Calculated properties

With ωB97M-V//r2SCAN+rVV10, we obtain for the reaction Zr-O-H* + HfCl4 → Zr-O-HfCl3* + HCl (next cycle's ligand exchange; following O-H* + ZrCl4 → O-ZrCl3* + HCl and then O-ZrCl3* + H2O → O-ZrCl2(OH)* + HCl and then O-ZrCl2(OH)* + H2O → O-ZrCl(OH)2* + HCl and then O-ZrCl(OH)2* + H2O → O-Zr(OH)3* + HCl; the grafted Zr is bonded to one O and one OH of the surface) on α-cristobalite SiO$_{2}$(101) with single silanols (one OH per surface Si) at 4.9 per nm² (1.63 nm² supercell) (remark: r2SCAN+rVV10 missed its lab check on barriers; a lower path may exist) an activation barrier relative to the adsorbed state of 1.37 eV, an E$_{TS}$ relative to separated reactants of -0.82 eV, a reverse activation barrier measured from the adsorbed final state of 0.06 eV and an effective energy barrier including the desorption step (largest climb from any state to any later state) of 1.53 eV.
Calculations on the reaction Si-H* + SiMe3(NMe2) → Si-SiMe3* + HNMe2 (ligand exchange on a hydrogen-ended surface) on Si(111) whose outermost Si atoms each hold one H (1.15 nm² supercell) with rev-vdW-DF2//r2SCAN+rVV10 (remark: not checked against measurements) yield an activation barrier relative to the adsorbed state of 1.41 eV, an E$_{TS}$ relative to separated reactants of 1.00 eV, a reverse activation barrier measured from the adsorbed final state of 1.22 eV and an effective energy barrier including the desorption step (largest climb from any state to any later state) of 1.41 eV.